Calculated properties

r2SCAN+rVV10 predicts that Ni₄HgSb in C2/m has a theoretical band gap of 0.00 eV.
r2SCANh gives SrGa₂P₂ in P6₃/mmc (at the lattice parameters of SrAl₂P₂) a theoretical band gap of 0.89 eV.
PBEsol+DMFT gives SrHfNiAs₂ in I4̄m2 (at the lattice parameters of SrTiNiAs₂) a theoretical band gap of 0.00 eV.
HSE06 predicts that In₂AlP₂As in P3m1 ((0001) plane strained biaxially by -4.5%) has a theoretical band gap of 1.73 eV.
HSE06 gives AgAuSn₄Bi₆ in P1 a theoretical band gap of 0.00 eV.
DD-r2SCANH gives NaSr2InI2Br4 in P1 (at 1 GPa) a theoretical band gap of 5.08 eV.
PBEsol+DMFT gives YTiPt₄Al₂ in P6̄m2 (at the lattice parameters of YScPt₄Al₂) a theoretical band gap of 0.00 eV.
rev-vdW-DF2 predicts that delafossite LaCuO₂ in R3̄m (+2.4% biaxial strain parallel to (0001), zero out-of-plane strain) has a theoretical band gap of 2.50 eV.